| compound | system | theory | remark | integrated IR absorption intensity per cell, polarised along the surface normal [km/mol] |
|---|---|---|---|---|
| (101) surface of α-cristobalite SiO2 with 4.9 Q³ silanols/nm² | band of the Si-O stretch of OH bonded to Si (the lower in wavenumber of 2 such; 2 modes per cell) at the reacting site after the step O-SiMe3* + Sn(NMe2)4 → O-Sn(NMe2)3* + SiMe3(NMe2) (earlier: SiMe3(NMe2) binds at O-H and loses NMe2 as HNMe2), computational cell 1.6 nm² in area | GGA-PBEsol | not checked against measurements; the product may have lower forms | 45 |